Simulation summary

Crystal, System, Theory, Remark, Result
rock-salt MgO with 12 Be for Mg in 16 formula units, "lowest arrangement found, stress-free, space group C2/m, pseudocubic axes a ≤ b ≤ c", r2SCAN+rVV10, "not checked against measurements; the rock-salt cell is probably only metastable; the structure is a saddle, not a minimum", lattice parameter a 3.724 angstrom; length of lattice vector b 3.724 angstrom; cell parameter along the c axis 4.138 angstrom; V_cell/Z 14.35 Å^3; greatest deviation of any interaxial angle from 90° 0.5 °
"layered hexagonal AlN co-doped with 8.33 cat% Ca and 8.33 cat% Zr, held flat", "ε_xx = ε_yy = +2% referred to the wurtzite phase's (0001) plane, one SQS realization, Al40Ca4Zr4N48", PBEsol, not checked against measurements, lattice parameter a 3.278 angstrom; unit-cell edge c 4.439 angstrom
h-BN-like bulk Al0.75Sc0.25N (layers kept flat) with 2.08% cation-site Si and 2.08% anion-site C substitution, "fully relaxed, single Al35Sc12SiCN47 SQS", PBEsol, not checked against measurements, lattice parameter a 3.396 angstrom; unit-cell edge c 4.256 angstrom
"layered hexagonal Al0.67Sc0.33N co-doped with 4.17 cat% Zn and 4.17 cat% Hf, held flat", "fully relaxed, single Al28Sc16Hf2Zn2N48 SQS", r2SCAN+rVV10, not checked against measurements, lattice parameter a 3.452 angstrom; unit-cell edge c 4.326 angstrom
"layered hexagonal ZnO with Ga donors on 12.5% of the cation sublattice and compensating metal-site vacancies on 6.25% of it, flat layers imposed", "fully relaxed, single Zn39Ga6O48 SQS", r2SCAN+rVV10, -, lattice parameter a 3.396 angstrom; unit-cell edge c 4.432 angstrom
8-formula-unit perovskite SrHfO3 cell containing 2 Nd in place of Sr and 1 vacant Sr site, "most stable of the arrangements considered, mechanically free, symmetry Pm, pseudocubic a, b, c from shortest to longest", r2SCAN+rVV10, not checked against measurements, lattice parameter a 4.040 angstrom; length of lattice vector b 4.057 angstrom; cell parameter along the c axis 4.071 angstrom; V_cell/Z 66.70 Å^3; average cation–anion–cation bond angle between linked octahedra 155.3 °; greatest deviation of any interaxial angle from 90° 0.6 °
polar Pca2₁ phase of ZrO2 with 12.5 cat.% Sc and 6.25 cat.% Mo, "fully relaxed, single Zr26Sc4Mo2O64 SQS", r2SCAN+rVV10, not checked against measurements, lattice parameter a 5.272 angstrom; unit-cell dimension along the b axis 5.043 angstrom; unit-cell edge c 5.070 angstrom
"layered hexagonal Al0.75Sc0.25N co-doped with 8.33 cat% Mg and 8.33 cat% Hf, held flat", "fully relaxed, single Al28Sc12Hf4Mg4N48 SQS", PBEsol, not checked against measurements, lattice parameter a 3.460 angstrom; unit-cell edge c 4.311 angstrom
SrTiO3-based perovskite alloy with 2 Na on the Sr sublattice and 2 Nb on the Ti sublattice per 8 formula units, "one fully relaxed SQS supercell, Cm symmetry, a_pc ≤ b_pc ≤ c_pc", LDA, not checked against measurements; functionals give different space groups, lattice parameter a 3.853 angstrom; length of lattice vector b 3.870 angstrom; cell parameter along the c axis 3.870 angstrom; V_cell/Z 57.71 Å^3; average cation–anion–cation bond angle between linked octahedra 166.5 °; greatest deviation of any interaxial angle from 90° 0.2 °
rutile TiO2 supercell (16 formula units) with 2 Ga and 1 W substituting for Ti atoms, "most favourable arrangement found, vanishing stress tensor, Fmm2, reference rutile cell axes with a ≤ b", PBEsol, not checked against measurements, lattice parameter a 4.601 angstrom; length of lattice vector b 4.601 angstrom; cell parameter along the c axis 2.943 angstrom; V_cell/Z 31.15 Å^3; greatest deviation of any interaxial angle from 90° 0.4 °
zinc blende AlN with Ga on 8.33% of the cation sites and Y on 8.33% of the cation sites, "stress-free, one quasi-random Al40Ga4Y4N48 cell", PBEsol, not checked against measurements, lattice parameter a 4.456 angstrom
"layered hexagonal Al0.75Sc0.25N co-doped with 8.33 cat% Ca and 8.33 cat% Zr, held flat", "fully relaxed, single Al28Sc12Zr4Ca4N48 SQS", LDA, not checked against measurements, lattice parameter a 3.469 angstrom; unit-cell edge c 4.321 angstrom
"layered hexagonal GaN co-doped with 25 cat% Zn and 8.33 cat% W, held flat", "fully relaxed, single Ga32Zn12W4N48 SQS", LDA, not checked against measurements, lattice parameter a 3.308 angstrom; unit-cell edge c 4.706 angstrom
rock salt Al0.75Sc0.25N with As on 8.33% of the anion sites, "fully relaxed, single Al36Sc12N44As4 SQS", LDA, not checked against measurements, lattice parameter a 4.287 angstrom
rutile-type TiO2 with 1 substitutional B on the Ti sublattice and 1 interstitial H per 16-formula-unit cell, "lowest-energy config. found, stress = 0, SG P1, ideal rutile axes, a ≤ b", PBEsol, not checked against measurements; the rutile cell can't hold a distortion that may lower it, lattice parameter a 4.583 angstrom; length of lattice vector b 4.641 angstrom; cell parameter along the c axis 2.925 angstrom; V_cell/Z 31.10 Å^3; greatest deviation of any interaxial angle from 90° 0.2 °
h-BN-like bulk ZnO (layers kept flat) with 4.17% of the cations replaced by Li and 2.08% of the O atoms removed for charge compensation, "fully relaxed, single Zn46Li2O47 SQS", r2SCAN, not checked against measurements, lattice parameter a 3.428 angstrom; unit-cell edge c 4.436 angstrom